compound; case; theory; remark; overall free-energy barrier ΔG‡ (25 °C, largest climb from the reactants or any earlier minimum) [kJ/mol]; log₁₀(k_TST/s⁻¹) per bond (25 °C, [etchant] = 1 M)
the aqueous cleavage of the Si-O bond of Si(CH3)3-OSiH3 (a cluster model of a low-k organosilicate) by NH3; 3 further explicit waters, etchant at 1 mol/L, associative path; PBE0-D3(BJ)/SMD//B3LYP-D4; this method missed its lab check; 109.8; -6.4